compound	case	method	remark	quadrupole coupling C_Q of ⁷¹Ga [MHz]	field-gradient asymmetry η
amorphous InGaZnO4 quenched at 3 K/ps	Ga atom (bonded to 4 O; 3.85 Å from the defect) at interstitial H (charge -1; as H on metal; nearest metals Zn at 1.8 Å, Zn at 2.0 Å, Ga at 2.0 Å, Ga at 2.8 Å and Zn at 3.1 Å)	DFT (r2SCAN)	such values missed their lab check; a learned potential made the glass; usually not the lowest form at this charge	12.0	0.78